{"formula": "NaVTeO5", "sg": "P21/c", "xc": "r2SCAN meta-GGA", "formation energy [eV/atom]": -1.97}
{"formula": "rhombohedral Pt2Ba3", "sg": "R-3", "xc": "r2SCAN meta-GGA", "density [g/cm³]": 7.86, "energy above competing phases [meV/atom]": 19, "cohesive energy [eV/atom]": 4.26, "states at Fermi level [per eV per atom]": 0.48}